Calculated properties

Ir1 Se1 Sn1 in P2₁/c by DFT-PBEsol → bulk modulus K 135 GPa
HfTi2Si6 in C222 by DFT-PBEsol → bulk modulus K 151 GPa
BeOsPb in I4mm by MACE-MPA-0 (machine-learned potential) → bulk modulus K 108 GPa
Al1 As2 B5 P4 in P3m1 by PET-MAD-S 1.6 (machine-learned potential) → bulk modulus K 129 GPa
Hg3 Mg1 S4 in P4̄3m by DFT (LDA) → bulk modulus K 65 GPa
Ga4 Ge1 Se2 Si1 in I4̄ by PET-MAD-S 1.6+D3(BJ) (machine-learned potential) → bulk modulus K 61 GPa
Al2 Ir1 in C2/m by DFT-PBEsol → bulk modulus K 153 GPa
Ba1 Bi1 F1 Mg1 in P4/nmm by DFT-PBEsol → bulk modulus K 39 GPa
Bi1 In1 S5 Sr2 in Cmc2₁ by PET-OMat-S+D3(BJ) (machine-learned potential) → bulk modulus K 47 GPa
Ga1 La1 Ni1 Zn1 in R3m by DFT-PBEsol → bulk modulus K 82 GPa
Cu₂GeTe₃ (copper germanium telluride) in Imm2 by DFT-PBEsol → bulk modulus K 58 GPa
Li2 S1 Se1 Te2 Tl2 in C2 by HSEsol → bulk modulus K 31 GPa
AlInGa2N2As2 in Pm by DFT-PBEsol → bulk modulus K 104 GPa
Al1 Bi2 Ga2 In1 P2 in Amm2 by PET-OMat-S (machine-learned potential) → bulk modulus K 48 GPa
HgZn3Te4 in P3m1 by DFT-PBEsol → bulk modulus K 47 GPa
Mo1 Ta2 W3 in P3̄m1 by EAM (force field) → bulk modulus K 255 GPa
P1 Pt5 Sc1 in P4/mmm by DFT-PBEsol → bulk modulus K 234 GPa
O8 Sr6 Ti1 in Fm3̄m by PET-OMAD-S (machine-learned potential) → bulk modulus K 96 GPa
KBaHgAs in F-43m by DFT-PBEsol → bulk modulus K 30 GPa
Cu3 La2 Pd1 in Pmm2 by PET-OMat-S (machine-learned potential) → bulk modulus K 71 GPa
F1 I3 Rb2 V1 in Immm by PET-OMat-S (machine-learned potential) → bulk modulus K 19 GPa
HfZr2S4Se2 in Cm by rVV10 → bulk modulus K 37 GPa
Al4 Cu1 Ni5 in P4/mmm by DFT-PBEsol → bulk modulus K 178 GPa
C1 Pb1 Si1 Sn1 in P3m1 by DFT-PBEsol → bulk modulus K 59 GPa
Sc2NiP in Amm2 by DFT-HSE06 → bulk modulus K 118 GPa
Ba2 S4 Sn1 in Ama2 by MACE-MPA-0 (machine-learned potential) → bulk modulus K 27 GPa
Cu1 Pd2 Sc1 in P4/mmm by DFT-PBEsol → bulk modulus K 157 GPa
Ta1 W5 in Cmmm by DFT-PBEsol → bulk modulus K 304 GPa
B1 Pt2 in P4/mmm by DFT-HSE06 → bulk modulus K 280 GPa
RuIrGa2 in P4/mmm by DFT-PBEsol → bulk modulus K 239 GPa
Cd1 Ge1 O4 Zn1 in Imma by DFT-PBEsol → bulk modulus K 146 GPa
Bi1 K2 Nb1 O6 in Fm3̄m by PET-OMAD-S (machine-learned potential) → bulk modulus K 138 GPa